At the HSE level, Mn on Mg's site in MgZnO2 (space group Pmc21) (an ordered alloy) shows a Mn–O nearest-neighbour bond length for charge +2 of 1.76 Å, a Mn off-site displacement, q = +2 of 0.05 Å, a Mn–O nearest-neighbour bond length for charge +1 of 1.87 Å, a Mn off-site displacement, q = +1 of 0.07 Å, a Mn–O nearest-neighbour bond length for charge 0 of 2.03 Å and a Mn off-site displacement, q = 0 of 0.01 Å.